DFT results

r2SCAN meta-GGA predicts that GaAl$_2$N$_3$ (P3m1, No. 156) (at 3 GPa) (remark: without LO-TO splitting) has a highest phonon wavenumber at q = 0 (without LO–TO splitting) of 811 cm⁻¹.

DFT (PBEsol) predicts that Mg$_4$RhPd$_2$Au (R-3m, No. 166) (-1% uniaxial strain along [0001]) (remark: without LO-TO splitting) has a highest phonon wavenumber at q = 0 (without LO–TO splitting) of 308 cm⁻¹.

HSE06 hybrid DFT gives BaCuZnAl (R3m) (remark: without LO-TO splitting) a highest phonon wavenumber at q = 0 (without LO–TO splitting) of 290 cm⁻¹.

DFT (PBEsol) gives CuCd$_2$GaTe$_4$ (I-4, No. 82) (remark: without LO-TO splitting) a highest phonon wavenumber at q = 0 (without LO–TO splitting) of 204 cm⁻¹.